compound  symmetry  method  formation energy [eV/atom]
Hf3ZrN  C2/m  r2SCAN meta-GGA  -0.84
Sr3Ti6Ta2O21  P63/mcm  r2SCAN+U  -3.19
Sr3MoN4  Pbca  HSE06 hybrid DFT  -0.93
Rb<sub>2</sub>AlH<sub>5</sub>  Pnma  r2SCAN meta-GGA  -0.30